formula & case & method & remark & result \\
\hline
polar orthorhombic (Pca21) Hf$_{0.5}$Zr$_{0.5}$O$_{2}$ with Er on 12.5% of the cation sites and compensating vacancies on 3.12% of the O sites & stress-free, one Hf$_{14}$Zr$_{14}$Er$_{4}$O$_{62}$ SQS, monodomain, 1 = long axis, 3 = polarization direction with fluorite as the nonpolar reference & r2SCAN+rVV10 & not checked against measurements & piezoelectric charge constant d31 2.6 pm/V; piezoelectric charge constant d32 -3.5 pm/V; piezoelectric charge constant d15 3.8 pm/V; piezoelectric charge constant d24 10.2 pm/V \\
polar orthorhombic (Pca2_1) ZrO$_{2}$, Gd on 6.25% of cation sites, Ge on 3.12% of cation sites, compensating O vacancies on 1.56% of O sites & stress-free, one Zr$_{29}$Gd$_{2}$GeO$_{63}$ SQS, monodomain, 1 = long axis, 3 = polarization direction with fluorite as the nonpolar reference & PBEsol & not checked against measurements & piezoelectric charge constant d31 -0.3 pm/V; piezoelectric charge constant d32 -3.4 pm/V; piezoelectric charge constant d15 2.6 pm/V; piezoelectric charge constant d24 15.8 pm/V \\
polar orthorhombic (Pca21) Hf0.5Zr0.5O2 with Y on 6.25% of the cation sites, Ge on 3.12% of the cation sites and compensating vacancies on 1.56% of the O sites & stress-free, one quasi-random Zr15Hf14Y2GeO63 cell, single domain, axis 1 the long one and 3 along the polarization as counted from fluorite & r2SCAN+rVV10 & not checked against measurements & piezoelectric charge constant d31 -2.4 pm/V; piezoelectric charge constant d32 -2.3 pm/V; piezoelectric charge constant d15 -0.7 pm/V; piezoelectric charge constant d24 10.0 pm/V \\
vacancy-compensated ZrO$_{2}$:Y (space group Pca21, 12.5 at.% Y on a cation basis, 3.12% of O sites empty, dopants filling neighboring cation planes ⊥ c in turn) & stress-free Zr$_{28}$Y$_{4}$O$_{62}$ cell, monodomain, 1 = long axis, 3 = polarization direction with fluorite as the nonpolar reference & r2SCAN & not checked against measurements; the polar phase is strongly distorted & piezoelectric charge constant d31 2.6 pm/V; piezoelectric charge constant d32 -4.5 pm/V; piezoelectric charge constant d15 1.6 pm/V; piezoelectric charge constant d24 16.1 pm/V \\
Ca-Ta co-doped wurtzite GaN with 33.3% Ca and 16.7% Ta on the cation sites & stress-free, Ga$_{24}$Ca$_{16}$Ta$_{8}$N$_{48}$ SQS supercell, one configuration, monodomain & r2SCAN+rVV10 & this method missed its lab check; uncertain, as one strain is very soft & piezoelectric charge constant d31 -8.5 pm/V; piezoelectric charge constant d15 -7.5 pm/V \\
Hf$_{0.5}$Zr$_{0.5}$O$_{2}$:(Ga,Ta) in the polar Pca2₁ phase, on 12.5% and 12.5% of cation sites respectively & stress-free, one Hf$_{12}$Zr$_{12}$Ga$_{4}$Ta$_{4}$O$_{64}$ SQS, monodomain, 1 = long axis, 3 = polarization direction with fluorite as the nonpolar reference & HSE06 & not checked against measurements; the polar phase is strongly distorted; uncertain, as one strain is very soft & piezoelectric charge constant d31 -34.8 pm/V; piezoelectric charge constant d32 -1.2 pm/V; piezoelectric charge constant d15 -40.4 pm/V; piezoelectric charge constant d24 4.2 pm/V \\
polar orthorhombic (Pca21) ZrO$_{2}$ with Mg on 9.38% of the cation sites and compensating vacancies on 4.69% of the O sites & stress-free, one Zr$_{29}$Mg$_{3}$O$_{61}$ SQS, monodomain, 1 = long axis, 3 = polarization direction with fluorite as the nonpolar reference & PBEsol & not checked against measurements; a more distorted form of the stress-free polar phase is lower & piezoelectric charge constant d31 2.6 pm/V; piezoelectric charge constant d32 -3.1 pm/V; piezoelectric charge constant d15 2.9 pm/V; piezoelectric charge constant d24 17.0 pm/V \\
polar orthorhombic Hf$_{0.5}$Zr$_{0.5}$O$_{2}$ with Ce substituting for 25% of the cations & stress-free, one Hf$_{12}$Zr$_{12}$Ce$_{8}$O$_{64}$ SQS, monodomain, 1 = long axis, 3 = polarization direction with fluorite as the nonpolar reference & r2SCAN & not checked against measurements & piezoelectric charge constant d31 -2.1 pm/V; piezoelectric charge constant d32 -1.8 pm/V; piezoelectric charge constant d15 -2.0 pm/V; piezoelectric charge constant d24 9.3 pm/V \\
polar orthorhombic (Pca21) HfO2 with Ti on 12.5% of the cation sites & stress-free, one quasi-random Hf28Ti4O64 cell, single domain, axis 1 the long one and 3 along the polarization as counted from fluorite & LDA & not checked against measurements & piezoelectric charge constant d31 -3.3 pm/V; piezoelectric charge constant d32 -2.0 pm/V; piezoelectric charge constant d15 -3.6 pm/V; piezoelectric charge constant d24 9.0 pm/V \\
B4-type AlN with 50% of its cation sites occupied by Sc, columnar dopant ordering along the c axis & fully relaxed Al$_{24}$Sc$_{24}$N$_{48}$ supercell, single-domain & PBEsol & uncertain, as one strain is very soft & piezoelectric charge constant d31 -121.8 pm/V; piezoelectric charge constant d15 -0.9 pm/V \\
polar orthorhombic (Pca21) HfO$_{2}$ with In on 18.8% of the cation sites and compensating vacancies on 4.69% of the O sites & stress-free, one Hf$_{26}$In$_{6}$O$_{61}$ SQS, monodomain, 1 = long axis, 3 = polarization direction with fluorite as the nonpolar reference & LDA & not checked against measurements; the polar phase is strongly distorted & piezoelectric charge constant d31 4.3 pm/V; piezoelectric charge constant d32 -1.4 pm/V; piezoelectric charge constant d15 6.1 pm/V; piezoelectric charge constant d24 16.4 pm/V \\
polar orthorhombic (Pca21) Hf$_{0.5}$Zr$_{0.5}$O$_{2}$ with La on 18.8% of the cation sites and compensating vacancies on 4.69% of the O sites & stress-free, one Hf$_{13}$Zr$_{13}$La$_{6}$O$_{61}$ SQS, monodomain, 1 = long axis, 3 = polarization direction with fluorite as the nonpolar reference & LDA & not checked against measurements & piezoelectric charge constant d31 0.6 pm/V; piezoelectric charge constant d32 -0.7 pm/V; piezoelectric charge constant d15 2.7 pm/V; piezoelectric charge constant d24 11.5 pm/V \\
polar orthorhombic (Pca21) Hf$_{0.5}$Zr$_{0.5}$O$_{2}$ with Er on 18.8% of the cation sites and compensating vacancies on 4.69% of the O sites & stress-free, one Hf$_{13}$Zr$_{13}$Er$_{6}$O$_{61}$ SQS, monodomain, 1 = long axis, 3 = polarization direction with fluorite as the nonpolar reference & r2SCAN & not checked against measurements; the polar phase is strongly distorted; a more distorted form of the stress-free polar phase is lower & piezoelectric charge constant d31 0.3 pm/V; piezoelectric charge constant d32 -1.8 pm/V; piezoelectric charge constant d15 1.3 pm/V; piezoelectric charge constant d24 10.0 pm/V \\
polar orthorhombic (Pca21) ZrO2 with Y on 6.25% of the cation sites, Ti on 3.12% of the cation sites and compensating vacancies on 1.56% of the O sites & stress-free, one quasi-random Zr29Y2TiO63 cell, single domain, axis 1 the long one and 3 along the polarization as counted from fluorite & PBEsol & not checked against measurements; uncertain, as one strain is very soft & piezoelectric charge constant d31 -2.4 pm/V; piezoelectric charge constant d32 -3.0 pm/V; piezoelectric charge constant d15 -2.4 pm/V; piezoelectric charge constant d24 11.0 pm/V \\
wurtzite Al$_{0.67}$Sc$_{0.33}$N with Be on 8.33% of the cation sites and O on 8.33% of the anion sites & stress-free, Al$_{28}$Sc$_{16}$Be$_{4}$N$_{44}$O$_{4}$ SQS supercell, one configuration, monodomain & LDA & the same calculation in r2SCAN+rVV10 missed its lab check; uncertain, as one strain is very soft & piezoelectric charge constant d31 -9.7 pm/V; piezoelectric charge constant d15 3.1 pm/V \\
polar orthorhombic (Pca2_1) Hf$_{0.5}$Zr$_{0.5}$O$_{2}$, Y on 6.25% of cation sites, Sc on 6.25% of cation sites, compensating O vacancies on 3.12% of O sites & stress-free, one Hf$_{14}$Zr$_{14}$Y$_{2}$Sc$_{2}$O$_{62}$ SQS, monodomain, 1 = long axis, 3 = polarization direction with fluorite as the nonpolar reference & r2SCAN+rVV10 & not checked against measurements; the polar phase is strongly distorted & piezoelectric charge constant d31 16.0 pm/V; piezoelectric charge constant d32 -6.3 pm/V; piezoelectric charge constant d15 6.7 pm/V; piezoelectric charge constant d24 24.1 pm/V \\
polar orthorhombic (Pca2_1) ZrO$_{2}$, Gd on 6.25% of cation sites, Ga on 6.25% of cation sites, compensating O vacancies on 3.12% of O sites & stress-free, one Zr$_{28}$Gd$_{2}$Ga$_{2}$O$_{62}$ SQS, monodomain, 1 = long axis, 3 = polarization direction with fluorite as the nonpolar reference & r2SCAN+rVV10 & not checked against measurements; uncertain, as one strain is very soft & piezoelectric charge constant d31 21.4 pm/V; piezoelectric charge constant d32 -22.0 pm/V; piezoelectric charge constant d15 16.5 pm/V; piezoelectric charge constant d24 22.4 pm/V \\
polar orthorhombic (Pca21) Hf$_{0.25}$Zr$_{0.75}$O$_{2}$ with Gd on 12.5% of the cation sites and compensating vacancies on 3.12% of the O sites & stress-free, one Zr$_{21}$Hf$_{7}$Gd$_{4}$O$_{62}$ SQS, monodomain, 1 = long axis, 3 = polarization direction with fluorite as the nonpolar reference & PBEsol & not checked against measurements; the polar phase is strongly distorted; a more distorted form of the stress-free polar phase is lower; uncertain, as one strain is very soft; linear only in small strains & piezoelectric charge constant d31 -3.2 pm/V; piezoelectric charge constant d32 -2.5 pm/V; piezoelectric charge constant d15 -2.3 pm/V; piezoelectric charge constant d24 17.1 pm/V \\